According to r²SCAN with spin-orbit coupling, CaGe2S2 [No. 164] has an E_inv (r2SCAN, negative for inverted bands) of 0.63 eV.